Task: estimate the LAK on r2SCAN geometries result for a Zn atom (bonded to 4 O; 3.97 Å from the defect) at an O vacancy holding two H (charge 0; as two H on metals; the missing O was bonded to 1 In, 1 Ga and 1 Zn; nearest metals Ga at 1.9 Å, Zn at 2.3 Å, In at 2.5 Å, Ga at 2.8 Å and Ga at 3.1 Å) in InGaZnO4 in the amorphous state (remark: such values missed their lab check; a learned potential made the glass; includes a lasting rearrangement of the glass).
Answer: zinc-67 quadrupolar coupling C_Q 23.0 MHz